tetragonal Ba2Pt3ZnGa4 (#115) by DFT (r2SCAN) → plasma frequency 4.21 eV, rms Fermi velocity 5.35 ×10⁵ m/s, resistivity times mean free path 15.2 ×10⁻¹⁶ Ω m², lowest plasma frequency 2.82 eV, highest plasma frequency 4.75 eV, resistivity times mean free path along best axis 11.8 ×10⁻¹⁶ Ω m²